| Crystal | Symmetry | Functional | Calculated band gap [eV] |
|---|---|---|---|
| ScPdCu | Cmcm | r2SCAN | 0.0 |